Task: estimate the vdW-DF2 result for RuMoS₄Cl in #129.
Answer: lowest optical-branch frequency at the BZ center (negative for an imaginary mode) -88.38 cm^-1

Task: estimate the PBEsol result for La2PdPtGe2N2 in P-4m2.
Answer: N(E) within ~0.2 eV of E_F 0.383 states/eV per atom

Q: What does r²SCAN give for MoPt4Ni3 in I4/mmm?
A: The E_f is -0.2 eV atom⁻¹.

Q: What does r²SCAN give for Fr₃HI₂ in #164?
A: The bulk modulus B is 8 GPa.

Q: What does SevenNet-0+D3(BJ) (machine-learned potential) give for PdSe₂Br₆ in #2 (remark: doubtful: it relaxed to a cell whose proportions differ from the given one's by over 8%)?
A: The bulk modulus B is 8 GPa.

Task: estimate the rMGGAC result for Sn₂As₂Te₅ in #156 (P3m1 order with 36% unlike pairs).
Answer: calculated bandgap energy 0.0 eV

Task: estimate the PBEsol result for V2B in I4/mcm (at 10 GPa).
Answer: N(E) within ~0.2 eV of E_F 0.592 states/eV per atom

Q: What does HSE12 give for the Au-In-Bi compound Au₆In₅Bi in #155?
A: The N(E) within ~0.4 eV of E_F is 0.297 states/eV per atom.